DFT results

Q: What does DFT (r2SCAN) give for the (001) facet of PtCu8 (space group #139) (5.4 Å film)?
A: The nearest-neighbor distance averaged over all atoms is 2.500 angstrom, the slab thickness d between the centres of the outermost atoms is 3.755 angstrom and the smallest interatomic separation is 2.469 angstrom.

Task: estimate the DFT (r2SCAN) result for the (100) facet of Ta2Si (space group #140) (12.3 Å film).
Answer: nearest-neighbor distance averaged over all atoms 2.591 angstrom, slab thickness d between the centres of the outermost atoms 10.56 angstrom and smallest interatomic separation 2.522 angstrom

Q: What does hybrid DFT (HSE06) give for the (001) facet of Lu2ZrO5 (space group #63) (10.7 Å film)?
A: The nearest-neighbor distance averaged over all atoms is 2.069 angstrom, the slab thickness d between the centres of the outermost atoms is 8.953 angstrom and the smallest interatomic separation is 1.946 angstrom.

Task: estimate the DFT (r2SCAN) result for the (0001) facet of W3Mo2 (space group #166) (4.5 Å film).
Answer: nearest-neighbor distance averaged over all atoms 2.469 angstrom, slab thickness d between the centres of the outermost atoms 3.074 angstrom and smallest interatomic separation 2.404 angstrom

Q: What does DFT (PBEsol) give for the (100) facet of InAlS2 (space group #5) (5.0 Å film)?
A: The nearest-neighbor distance averaged over all atoms is 2.401 angstrom, the slab thickness d between the centres of the outermost atoms is 3.830 angstrom and the smallest interatomic separation is 2.243 angstrom.

Q: What does DFT (r2SCAN) give for the (10-10) facet of Fe3Al2Ge (space group #194) (12.6 Å film)?
A: The nearest-neighbor distance averaged over all atoms is 2.468 angstrom, the slab thickness d between the centres of the outermost atoms is 11.39 angstrom and the smallest interatomic separation is 2.254 angstrom.

Q: What does DFT (r2SCAN) give for the (010) facet of Ti6RuCu5 (space group #35) (6.5 Å film)?
A: The nearest-neighbor distance averaged over all atoms is 2.487 angstrom, the slab thickness d between the centres of the outermost atoms is 4.369 angstrom and the smallest interatomic separation is 2.383 angstrom.

Q: What does hybrid DFT (HSE06) give for the (001) facet of La2GaN3 (space group #15) (11.9 Å film)?
A: The nearest-neighbor distance averaged over all atoms is 2.092 angstrom, the slab thickness d between the centres of the outermost atoms is 10.87 angstrom and the smallest interatomic separation is 1.900 angstrom.